First-principles data

[r2SCAN+rVV10] non-crystalline SiCN hydrogenated to 39 at.% H (cell formula Si36N22C28H54), reaction Si-H + HBr → Si-Br + H2 of one molecule with one Si-H bond, at one 1.5 Å bond picked for a low transition state, with the attacked Si bonded to 1 H, 2 N and 1 C, and the leaving H to 1 Si, in the product (remark: the glass is a bond-switching model): interatomic distance from the attacked Si center to the Br of the reacting molecule = 2.32 angstrom